DFT results

| Formula | Space group | Theory | Formation energy [eV per atom] |
|---|---|---|---|
| CH3ON5 | Cc | r2SCAN+rVV10 | 0.00 |
| SrTe3O8 | P42/m | DFT-r2SCAN | -1.56 |
| Tl2Ba3O | Cmcm | r2SCAN+rVV10 | -1.23 |
| Ni8ZnSi2 | C2/m | DFT-r2SCAN | -0.30 |
| V15LiC8 | Cm | DFT-r2SCAN | -0.45 |
| La2O2Se | P-3m1 | r2SCAN+D4 | -3.44 |
| MgZn4O5 | P3m1 | r2SCAN+rVV10 | -1.91 |
| CdHg5Sm3 | P63/mcm | DFT-r2SCAN | -0.53 |
| TaSn7Pb8Te16 | Cm | r2SCAN+rVV10 | -0.30 |
| V2Te2O9 | Fdd2 | DFT-r2SCAN | -1.82 |
| CoAs2O6 | P-31m | r2SCAN+rVV10 | -1.38 |
| Bi7CoAl8B16O48 | C2 | DFT-r2SCAN | -2.43 |
| In2Zn3Se6 | Cm | r2SCAN+rVV10 | -0.75 |
| SrCu2GeS4 | I-42m | DFT-r2SCAN | -0.90 |
| Pd2YSr | Amm2 | DFT-r2SCAN | -0.70 |
| Lu2Ba3O7 | I4/mmm | DFT-r2SCAN | -3.00 |
| Ba2YAgO4 | P4/mmm | DFT-r2SCAN | -2.62 |
| Ga8In7MoSb16 | I-42m | r2SCAN+rVV10 | -0.10 |
| CaSrO2 | P4/mmm | DFT-r2SCAN | -3.04 |
| Pb5Ni6Y3 | Immm | DFT-r2SCAN | -0.27 |
| GaNiY2Si5 | Amm2 | DFT-r2SCAN | -0.50 |
| LaMnSi2 | Cmcm | DFT-r2SCAN | -0.66 |
| Y27SiB53 | P-6m2 | DFT-r2SCAN | -0.63 |
| SnCd7Mg8Te8Se8 | P1 | HSEsol | -0.87 |